Computed values

Task: estimate the LDA on r2SCAN+rVV10 geometries result for a polar orthorhombic Hf₀.₅Zr₀.₅O₂(111) thin film (space group Pca2_1) with rhodium (111) top and bottom electrodes shorted together (6 cation planes thick, ordered alloy, fcc Rh strained to fit the film, abrupt single-domain model, polarization counted from cubic fluorite, with 1 O added for each outermost cation at its top interface, polarized away from the top interface) (remark: not checked against measurements; includes any change in the interface's reconstruction).
Answer: uncorrected reaction energy for adding oxygen to the stoichiometric interface from O₂ at 0 K -1.84 eV per O added

Q: What does RPBE on r2SCAN+rVV10 geometries give for a ferroelectric o-phase (Pca21) Hf₀.₅Zr₀.₅O₂ (001) layer between two grounded O-terminated RuO₂ (100) contacts (8 cation planes thick, ordered alloy, rutile RuO2 strained to fit the film, abrupt single-domain model, polarization counted from cubic fluorite, with 1 O added for each outermost cation at its top interface, polarized toward the top interface) (remark: not checked against measurements; an energy is sensitive to spin; the reference film became distorted at an interface; includes any change in the interface's reconstruction)?
A: The uncorrected reaction energy for adding oxygen to the stoichiometric interface from O₂ at 0 K is 0.27 eV per O added.

Q: What does PBEsol on r2SCAN+rVV10 geometries give for a shorted capacitor of polar (Pca21) Hf0.5Zr0.5O2 (001) between Si-ended CoSi2(001) electrodes (8 cation planes thick, ordered alloy, fluorite-type CoSi2 strained to fit the film, abrupt single-domain model, polarization counted from cubic fluorite, with 1/2 O added for each outermost cation at its top interface, polarized away from the top interface) (remark: not checked against measurements; the electrode is strained by up to 5.1%; includes any change in the interface's reconstruction)?
A: The uncorrected reaction energy for adding oxygen to the stoichiometric interface from O₂ at 0 K is -3.74 eV per O added.